| formula | symmetry | case | functional | remark | result |
|---|---|---|---|---|---|
| amorphous InGaZnO4 of low density (5.24 g/cm³) | - | O atom (neighbours Ga at 1.75 Å (which has 3 O), Ga at 1.90 Å (4 O), Zn at 1.96 Å (4 O); 2.95 Å from the defect) at an O vacancy (charge +2; the missing O was bonded to 2 In and 1 Ga; nearest metals In at 2.4 Å, Ga at 2.5 Å, In at 2.6 Å, Ga at 3.2 Å and In at 3.4 Å) | LAK on r2SCAN geometries | such values missed their lab check; a learned potential made the glass | C_Q (e²qQ/h) of ¹⁷O -4.89 MHz; quadrupole asymmetry parameter η 0.65 |
| amorphous HfO₂ film surface with an areal OH density of 6.7/nm² | - | reaction O-[C3H9Si]* + HfCp2Cl2 → O-Hf(C5H5)2Cl* + [C3H9Si]Cl (HfCp2Cl2 = dichlorobis(cyclopentadienyl)hafnium) at a full inhibitor layer of (dimethylamino)trimethylsilane (bound by SiMe3(NMe2) + H* → SiC3H9* + C2H7N; 2.5 per nm²), supercell area 1.19 nm², p_gas = 10 Pa | transition-state theory on HSE06-D3(BJ)//r2SCAN+rVV10 | not checked against measurements; a higher saddle may lie on the way; an unconfirmed saddle; one patch of a glass that a learned potential made; with estimated vibrations | log10 of the site-normalised net rate (s⁻¹) at 150 °C, parallel reactions not considered -31.1; log10 of the site-normalised net rate (s⁻¹) at 250 °C, parallel reactions not considered -25.2; log10 of the site-normalised net rate (s⁻¹) at 350 °C, parallel reactions not considered -21.2 |
| aniline adsorbed on bare C54-TiSi2(001) | - | molecularly adsorbed at 0.64 per nm² | rev-vdW-DF2 | the thin slab distorts; the surface is metastable, as it has a lower form; a bond of the surface opens | shortest N-Ti bond length between adsorbate and surface 2.31 Å |
| one Cu adatom on freestanding perfect h-BN monolayer with the in-plane lattice expanded by 6% biaxially | - | - | r2SCAN+rVV10 | not checked against measurements | out-of-plane migration barrier through the layer from the landing site 3.78 eV |
| B2 AlNi | Pm3̄m | nickel-site vacancy | RPBE | not checked against measurements | Ω_rel -3.5 Å3; strain derivative of the formation energy under tensile biaxial strain in the (001) plane 22 meV/%; strain derivative of the defect formation energy under uniaxial tension along [100] 7 meV/% |
| silanol-terminated SiO₂(101) in the α-cristobalite structure, α_OH = 4.9 OH/nm² (single silanols only) | - | reaction O-HfBr3* + NH3 → O-HfBr2(NH2)* + HBr (co-reactant's ligand exchange; following O-H* + HfBr4 → O-HfBr3* + HBr; the grafted Hf is bonded to one O and one OH of the surface), 1.63 nm² surface cell | r2SCAN+rVV10 | not checked against measurements | adsorption energy prior to reaction, negative for binding -1.24 eV; reaction energy with both reactants and products at infinite separation 0.93 eV; reaction energy ΔE, separated reactants → separated products, at the most favorable site found 0.81 eV; ΔE_rxn from the separated reactants to the adsorbed products, prior to desorption 0.39 eV; ΔE_des of the gaseous product 0.54 eV |
| slab model of the tetragonal Hf₀.₅Zr₀.₅O₂ (101) surface (P42/nmc, free-standing, 6 cation layers) | - | indexed on a 3.6 × 3.6 × 5.2 Å cell, Hf and Zr in alternate planes, bare, doped with 1 Ge for Hf per 45 Å² cell, dopants in the middle layers | r2SCAN+rVV10 | not checked against measurements; the k-mesh can miss a band edge | ionization energy of the surface with the higher vacuum level 7.17 eV; ionisation potential referenced to the lower of the two faces' vacuum levels 7.12 eV; EA (higher-vacuum-level surface) 3.04 eV; E_EA on the low-vacuum-level side of the slab 2.99 eV; calculated band gap (counting any surface states) 4.13 eV |
| the transition state of the gas-phase silylation IrCl3 + SiH4 → Ir(SiH3)Cl2 + HCl | - | triplet path, step 2 of 2 | ωB97X-D3(BJ) | - | H-Cl internuclear distance for the bond formed in going from reactants to products 1.64 Å; Mayer bond order of the H–Cl bond formed in the reaction 0.39 |
| elementary step CH₃CO* + O* → CH₂CO* + OH* on Co(0001) | - | - | rev-vdW-DF2 | this method missed its lab check | E_a relative to separately adsorbed reactants 1.19 eV |
| gaseous Mo(CNMe) | - | name: (methyl isocyanide)molybdenum | PBE0-D3(BJ)//ωB97X-D3(BJ) | not checked against measurements | vertical photodetachment energy of the anion 0.66 eV |
| clean NiSi(010) with adsorbed SiF₄, face indexed in Pnma with b the shortest axis | - | molecularly adsorbed at 0.89 per nm² | r2SCAN+rVV10 | not checked against measurements; the thin slab distorts; the surface is metastable, as it has a lower form; at best metastable, as a reacted form is lower in r2SCAN+rVV10 | electronic adsorption energy ΔE_ads, exothermic negative -0.28 eV |
| polar orthorhombic (Pca21) HfO2 with Al on 12.5% of the cation sites, Ge on 6.25% of the cation sites and compensating vacancies on 3.12% of the O sites | - | stress-free, one quasi-random Hf26Al4Ge2O62 cell, uniform polarization reversal through the tetragonal structure | r2SCAN+rVV10 | not checked against measurements; the polar phase is strongly distorted; the tetragonal structure is distorted | polarisation switching barrier 41.7 meV per formula unit; energy difference between the reversed and initial states at fixed dopant positions 23.7 meV per formula unit; switched charge density along c divided by two (P_s) 32.3 μC/cm² |
| free-standing Hf₀.₅Zr₀.₅O₂ slab (parent phase: polar orthorhombic Pca21, orientation: (001), cation layers: 6) | - | polar c axis, layer-by-layer Hf/Zr ordering, coverage of 2 H₂O on each face with 1 H⁺ relocated from the positive to the negative face, both per 26 Å² | r2SCAN+rVV10 | not checked against measurements; sensitive to the arrangement of H; the k-mesh can miss a band edge | χ (bulk CBM, P⁺ surface) 1.44 eV; χ (bulk CBM, P⁻ surface) 0.89 eV |
| gaseous bromine (Br2) | - | Br atom (bonded to Br; one of 2 alike), free gas-phase molecule | PBEsol ΔSCF on r2SCAN+rVV10 geometries | - | Br 3d5/2 CEBE (vs. vacuum, calibrated to one measured line) 77.47 eV; Br 3d5/2 core-electron binding energy shift (ΔCEBE) relative to Br bound to H in an isolated HBr molecule 0.11 eV |
| Rh(111) (clean surface) | - | C atom (in C2H6N; bonded to 3 H and N; one of 2 alike) of the adsorbed product of the step Hf(NMe2)4 → Hf(NMe2)3* + NMe2*, θ = 1.01 nm⁻² | RPBE ΔSCF on r2SCAN+rVV10 geometries | not checked against measurements; the product may have lower forms | C 1s core-electron binding energy shift (ΔCEBE) from C attached to 3 H and one N in an isolated Hf(NMe2)4 molecule after adding the work function of the surface without adsorbate -0.81 eV |
| the gas-phase abstraction Ru(EtCp)(dmpd) + CH3 → Ru(CH3C(CH2)CHC(CH2)CH2)(EtCp) + CH4 | - | dmpd: 2,4-dimethylpentadienyl | PBE0-D3(BJ)//ωB97X-D3(BJ) | the same calculation in ωB97M-V missed its lab check on transition metals' reaction enthalpies | reaction enthalpy ΔH_r (298 K) -39.5 kJ mol⁻¹ |
| bare Cu(111) | - | C atom (in CH3O; bonded to 3 H and O) of reacted Ge(OMe)4 (split into C3H9GeO3 (on Cu) and CH3O (on Cu)), coverage 1.14 per nm² | PBEsol ΔSCF on r2SCAN+rVV10 geometries | its lab check passed, but had no case like this; other products may be lower | C 1s binding energy (referenced to the Fermi level, calibrated to one measured line) 285.72 eV |
| aqueous [FeCl3(H2O)3] | - | distorted octahedral, sextet | B3LYP-D4/C-PCM with no outer waters | - | highest harmonic vibrational frequency 3818 cm⁻¹ |
| otherwise clean 2×1 surface of fully strained Si₀.₅Ge₀.₅(001) on Si, in-plane strain −2.0% | - | reaction SiH2* → SiH* + H* (decomposition of an adsorbed fragment; the group's H moves to a surface Si atom that is two bonds from its site) bridging the two atoms of one dimer (Si and Si), 2.36 nm² surface cell | RPBE//r2SCAN+rVV10 | not checked against measurements; one random arrangement of the alloy | net energy change on reaction, ΔE 0.17 eV |
| 3C-SiC:In (F-43m, 0.926% of Si sites, [In] = 4.5×10²⁰ cm⁻³) | - | periodic charge-neutral doping, pristine r2SCAN lattice constants, SOC not included | LAK on r2SCAN geometries | not checked against measurements; its carriers are neither clearly free nor bound; the valence band edge is ill-defined | calculated centre of gravity of the minority-spin impurity band in the band gap above the top of the valence band 0.11 eV; calculated onset of the impurity band in the gap (minority spin, VBM set to zero) 0.08 eV; calculated upper edge of the minority-spin impurity band in the gap, measured from the valence band maximum 0.17 eV; occupancy of the minority-spin in-gap impurity band 59 %; in-gap IB weight on In (minority spin, ↓) 11 %; weight of the minority-spin in-gap impurity band on the neighbors of In 25 % |
| amorphous In-Ga-Zn oxide (In:Ga:Zn = 1:1:2) | - | In atom (with a share of the trapped electrons; neighbours O at 2.07, 2.10 and 2.30 Å; nearest metal In at 2.78 Å; 3.05 Å from the defect) at an O vacancy holding one H (charge -1; as H on metal; the missing O was bonded to 3 In and 1 Zn; nearest metals Zn at 1.9 Å, In at 2.2 Å, In at 2.6 Å, In at 3.1 Å and Zn at 3.7 Å) | r2SCAN ΔSCF | not checked against measurements; a learned potential made the glass; metals trap two of the electrons, and in HSE06 such forms are almost never as stable as charge +1; includes a lasting rearrangement of the glass; without the cell's charged background, about 0.2 eV higher per unit of positive charge | In 3d XPS binding energy shift vs. the mean over In atoms in the defect-free film -0.08 eV |
| 4H-SiC | - | arsenic substituting for silicon next to an oxygen interstitial defect, 4H polytype, charge 0, spin 1/2, on the quasi-cubic site of Si, about C1 symmetry, nucleus: C with 4 Si at 1.86 to 1.88 Å, 1.86 Å from the atom with the most spin | hybrid DFT (HSE06) | this charge is never the stable one; probably depends on the cell's size; rough, as it's sensitive to the k-mesh | A(¹³C) principal value (smallest in magnitude) 46.6 MHz; ¹³C hyperfine principal value A_2 (intermediate in magnitude) 46.8 MHz; ¹³C hyperfine tensor eigenvalue with the largest absolute value 47.4 MHz; core contribution to A_iso(¹³C) 1.96 MHz |
| clean (1̄11)-oriented monoclinic ZrO₂ surface | - | surface Zr atom (bonded to 5 O, and to 2 F of the adsorbate; 0.7 Å below the adsorbate-free surface's top heavy atom; one of 2 alike) beside reacted F2 (split into 2 × F (on Zr)), θ = 0.75 nm⁻² | PBEsol ΔSCF on r2SCAN+rVV10 geometries | its lab check passed, but had no case like this; its calibration, in a metal, may not carry over; other products may be lower; less sure for a transition metal in a compound | Zr 3d5/2 core-electron binding energy (CEBE) from the adsorbate-free substrate's vacuum level on a scale anchored to one measured line 186.95 eV |
| In dangling bond (back-bonded to two P and one O) near the Al₂O₃/In-terminated InP(001) interface | - | 0.5 Å into the InP from interface 1, the upper cation-terminated (001) face of InP against Al2O3, total charge 0, reaction: In• + H2 → In-H + H | HISS | one path at one site in one model; the released atom ends up bonded, not free; not checked against measurements | E_a,fwd 1.20 eV |
| two-atom system of uncharged Ba and Ir in free space | - | energies in the center-of-mass system, classical scattering by the repulsive branch of the lowest state identified | scalar-relativistic ωB97M-V | not checked against measurements | σ_MT(E = 100 eV) 5.54 Å²; σ_MT(E = 300 eV) 3.79 Å²; σ_MT(E = 1000 eV) 2.25 Å²; σ_MT(E = 3000 eV) 1.27 Å² |
| two-atom system of uncharged Al and Sr in free space | - | for the lowest-energy unrestricted determinant found | scalar-relativistic LDA | unlike r2SCAN's | net unpaired electron count at an internuclear distance of 0.35 Å 1; net unpaired electron count at an internuclear distance of 0.8 Å 1; net unpaired electron count at an internuclear distance of 2.8 Å 1 |
| B-doped wurtzite AlN with B on 8.33% of cation sites, filling adjacent (0001) planes one after another | - | stress-free Al₄₄B₄N₄₈ supercell, lowest-barrier unconstrained polarization reversal pathway found in 48 f.u. | DFT-PBEsol | not checked against measurements | polarisation switching barrier 88.7 meV per formula unit |
| amorphous In-Ga-O with In:Ga = 1:1 | - | Ga atom (neighbours O at 1.81, 1.82 and 1.86 Å; H at 1.58 Å; nearest metal Ga at 2.88 Å; 1.58 Å from the defect) at an O vacancy holding one H (charge -1; as H on metal; the missing O was bonded to 3 In and 1 Ga; nearest metals In at 2.0 Å, Ga at 2.1 Å, In at 2.2 Å, In at 2.4 Å and Ga at 3.2 Å) | r2SCAN ΔSCF | not checked against measurements; a learned potential made the glass; it may ionize in a larger cell; metals trap two of the electrons, and in HSE06 such forms are almost never as stable as charge +1; without the cell's charged background, about 0.2 eV higher per unit of positive charge | Ga 2p XPS binding energy shift vs. the mean over Ga atoms in the defect-free film -0.20 eV |
| amorphous In-Ga-Zn oxide (In:Ga:Zn = 4:1:1) | - | In atom (bonded to 5 O; 3.60 Å from the defect) at interstitial H (charge -1; as H on metal; nearest metals In at 1.8 Å, In at 2.5 Å, In at 2.9 Å, Zn at 3.3 Å and Zn at 3.5 Å) | LAK on r2SCAN geometries | such values missed their lab check, which had only other elements; a learned potential made the glass; usually not the lowest form at this charge; includes a lasting rearrangement of the glass | C_Q (e²qQ/h) of ¹¹⁵In -280 MHz |
| an O vacancy near the interface of SiO2 on the polar faces of 4H-SiC | - | 3.8 Å into the amorphous SiO2 from interface 2, the C face, (000-1), of 4H-SiC against SiO2, at a site bonded to 2 Si | hybrid DFT (HSE06) | one site in one model; a metastable level; this method missed its lab check; includes rebonding | 1D configuration coordinate offset ΔQ, charge states +2/+1 7.8 amu^½ Å |
| gas-phase dissociative ionization e⁻ + TMCTS → C3H13O4Si4⁺ (SMILES C[SiH]1O[SiH]O[SiH](C)O[SiH](C)O1) (rearranged) + CH3 + 2 e⁻ | - | parent molecule: 2,4,6,8-tetramethylcyclotetrasiloxane | ωB97M-V//ωB97X-D3(BJ) | not checked against measurements | thermodynamic threshold energy at 0 K 9.53 eV |
| the gas-phase dissociation CrO(OH)⁻ → Cr(OH)⁻ + O | - | - | ωB97M-V//ωB97X-D3(BJ) | not checked against measurements; unsure, as CCSD(T) disagrees | D(0 K) 5.53 eV |